Compound, Space group, Method, E_form [eV per atom]
Zn4Ge4Te3Se, P3m1, GGA-PBEsol, 0.03